DFT results

1. diamond-cubic Ge, niobium substitutional (Nb<sub>Ge</sub>): DFT-HSE06 displacement of the Nb atom from the lattice site (charge 0) 0.25 Å, displacement of the Nb atom from the lattice site (charge -1) 0.12 Å